DFT results

## WSi2 in I4/mmm, dissolved Cu, rich limits set by the pure elements or spontaneous vacancies, ignoring other compounds
RPBE on r2SCAN geometries results
remark: the same calculation in r2SCAN missed its lab check; may not be converged with the cell's size; this route is in doubt
equilibrium activation energy of diffusion by W vacancies, from its most stable site (W-rich): 11.21 eV
equilibrium activation energy of diffusion by Si vacancies, from its most stable site (W-rich): 2.34 eV
equilibrium activation energy of diffusion by W vacancies, from its most stable site (Si-rich): 8.93 eV
equilibrium activation energy of diffusion by Si vacancies, from its most stable site (Si-rich): 2.80 eV

## WC in P-6m2, Na in solid solution, rich limits set by the pure elements or spontaneous vacancies, ignoring other compounds
optB86b-vdW on r2SCAN geometries results
remark: the same calculation in r2SCAN missed its lab check; may not be converged with the cell's size; this route is in doubt
equilibrium activation energy of diffusion by W vacancies, from its most stable site (W-rich): 9.19 eV
equilibrium activation energy of diffusion by W vacancies, from its most stable site (C-rich): 8.70 eV